First-principles data

With MS-B86bl, we obtain for cubic Ni7Mg (space group Fm-3m, no. 225) (+1% biaxial strain in the (001) plane) (remark: doubtful) a net magnetic moment μ of 0.5 μ_B/atom.
Calculations on tetragonal VCrPt6 (space group P4/mmm, no. 123) (+1.5% biaxial strain in the (001) plane) with PBEsol yield a net magnetic moment μ of 0.5 μ_B/atom.
Calculations on orthorhombic ScNiO3 (space group Pnma, no. 62) with r2SCAN yield a net magnetic moment μ of 0.2 μ_B/atom.
With PBEsol+SOC, we obtain for FeCo3Al2 (space group P4/mmm) (-0.5% uniaxial strain along [001]) a net magnetic moment μ of 0.8 μ_B/atom.